Calculated properties

At the ωB97M-V//ωB97X-D3(BJ) level, gaseous Rh(hfac)(CO)2 (name: dicarbonyl(hexafluoroacetylacetonato)rhodium) (remark: not checked against measurements) shows a VIE of 9.03 eV, an AIE of 8.70 eV, a VEA of 1.28 eV, an EA_ad of 1.74 eV and an anion VDE of 2.10 eV. According to ωB97M-V//ωB97X-D3(BJ), gaseous PH2(OSiMe3) (name: (trimethylsiloxy)phosphine) (remark: not checked against measurements) has a VIE of 9.44 eV and an AIE of 8.36 eV. At the ωB97M-V//ωB97X-D3(BJ) level, gaseous TaS (name: tantalum monosulfide) (remark: not checked against measurements; a ground state's spin is unsure) shows a VIE of 7.65 eV and an AIE of 7.63 eV. At the ωB97M-V//ωB97X-D3(BJ) level, gaseous TeHMe (name: hydrido(methyl)tellurium) (remark: not checked against measurements) shows a VIE of 8.35 eV and an AIE of 8.33 eV. According to r2SCAN-D4//ωB97X-D3(BJ), gaseous SbOF3 (name: trifluorooxoantimony) (remark: not checked against measurements) has a VIE of 12.05 eV, an AIE of 11.47 eV, a VEA of 1.78 eV, an EA_ad of 2.99 eV and an anion VDE of 4.28 eV. At the CCSD(T)//ωB97X-D3(BJ) level, gaseous AgMe (name: methylsilver) (remark: not checked against measurements) shows a VIE of 8.61 eV, an AIE of 8.33 eV, a VEA of 0.44 eV, an EA_ad of 0.51 eV and an anion VDE of 0.52 eV. According to ωB97M-V//ωB97X-D3(BJ), gaseous GaH3(thf) (name: trihydrido(tetrahydrofuran)gallium) (remark: not checked against measurements) has a VIE of 9.90 eV and an AIE of 8.68 eV. At the PBE0-D3(BJ)//ωB97X-D3(BJ) level, gaseous StBu (name: tert-butanethiyl radical) (remark: not checked against measurements) shows a VIE of 8.69 eV, an adiabatic IP (cation undergoes rearrangement) of 6.30 eV, a VEA of 1.84 eV and an anion VDE of 1.96 eV.